PET-MAD-S 1.6 (machine-learned potential) gives Cd2PtAg (P4/mmm) a formation energy per atom of -0.24 eV atom⁻¹.